DFT results

compound, functional, d_min(adatom–Rh) at the saddle point of the lowest-energy hopping path [Å], "Δz from the clean surface's topmost atom, at the saddle point of the hop with the lowest activation energy [Å]", Bader charge at the transition state for the most favourable hop [e], "absolute value of the Hirshfeld-projected spin moment on the adatom, easiest-hop TS [Bohr magnetons]"
"isolated Ti(ads) on biaxially strained Rh(111) (ε = −3%, compressive)", PBEsol, 2.21, 1.80, 1.15, 0.00